Computed values

According to r2SCAN molecular dynamics, the recoil ejection of Si(OH) from the surface of α-quartz SiO2(10-10) with 7.6 vicinal silanols per nm² (1.31 nm² cell, 0 K, initial velocity along the outward normal given to the whole Si(OH) unit, which is anchored by 3 Si-O bonds and whose Si sits 1.35 Å below the top atom) (remark: not checked against measurements) has an estimated outward kinetic energy of the ejected SiO(OH) after a recoil of 26.13 eV of 0.64 eV and an estimated outward kinetic energy of the ejected Si(OH) after a recoil of 29.2 eV of 5.53 eV.